DFT results

Q: What does r²SCAN+D3(BJ)-ATM give for rhombohedral Pt₄Hg (R3̄m)?
A: The formation energy per atom is 0.07 eV per atom.

Q: What does DFT-r2SCAN give for TaZnSi2 (P4/mmm)?
A: The formation energy per atom is 0.15 eV per atom.